First-principles data

Compound & Space group & Case & Method & Remark & Result \\
\hline
monoclinic Sb₆STe₈ & Cm & neutral Te antisite on the Sb site (Te_Sb) (site 2 of 4), 30-atom cell & HSE06+D3(BJ) & - & calculated ε(lowest unoccupied) − ε(highest occupied) 0.000 eV \\
tetragonal MnCs₂F₂Cl₄ & I4/mmm & (100) face, 6.9 Å film & DFT-r2SCAN & - & maximum site-projected spin moment 2.670 μ_B \\
monoclinic TaSiC₂ & Cm & (010) face, 8.1 Å film & rev-vdW-DF2 & doubtful: it includes the strain energy of another functional's geometry & surface formation energy 2.23 J/m2 \\
K2WCl4Br2 & I4/m & - & DFT-r2SCAN & doubtful: the cells may be in different spin or electronic states, so their differences needn't come from the stated change & density of states within about 0.4 eV of the Fermi energy 0.820 states/eV per atom \\
1T-SiTe₂ & P-3m1 & - & r2SCAN+rVV10 & - & density of states within about 0.4 eV of the Fermi energy 0.410 states/eV per atom \\
Li3LaNb4O12 & Im-3 & Bi substituting for Nb, 1 in 8 & DFT-HSE06 & - & density of states within about 0.4 eV of the Fermi energy 0.087 states/eV per atom \\
monoclinic Cu₃Ag₂F₈ & C2/m & (110) face, 5.1 Å film & r2SCAN+rVV10 & - & magnetic moment 0.23 μB per atom \\
In2Al2BAs5 & Cm & - & DFT-HSE06 & - & E_f -0.29 eV/atom \\
rhombohedral OsFrF₆ & R-3 & (11-20) face, 12.1 Å film & DFT-PBEsol & - & surface formation energy 0.07 J/m2 \\
triclinic SnGe₂C₃Si₂ & P1 & - & DFT-PBEsol & - & incompressibility 142 GPa \\
zinc-blende SiGe & F-43m & V substituting for Si, 1 in 27 & DFT-PBEsol & doubtful: the moment doesn't fit the electron count, so bands are partly filled on this k-mesh & total magnetization of the cell 1.75 μ_B; maximum site-projected spin moment 1.421 μ_B \\
tetragonal CdPb₆Te₇ & I4/mmm & neutral Pb vacancy defect (Vac_Pb) (site 3 of 3), 28-atom cell, from the pure elements & PET-OMat-S (machine-learned potential) & - & energy of formation 1.96 eV \\
monoclinic TaAgSrS₄ & P2₁/m & - & DFT-r2SCAN & - & E_f -1.26 eV/atom \\
hexagonal GaMg₂ & P-62m & substitutional Pb on the Mg site (Pb_Mg) (13-fold site), 1 in 18 & DFT-r2SCAN & - & lattice constant a 7.784 Å; lattice parameter c 3.444 Å; doped-site bond distance d_avg, averaged over the 13 nearest neighbours 3.206 Å; ΔV/V (per-atom volumes) 2.308 % \\
trigonal AlMo₂WN₄ & P3m1 & (11-20) face, 4.4 Å film & DFT-HSE06 & - & work function Φ 3.78 eV \\
hexagonal Cr₄GeC₂As & P-6m2 & - & OFR2 & - & magnetic moment 0.46 μB per atom \\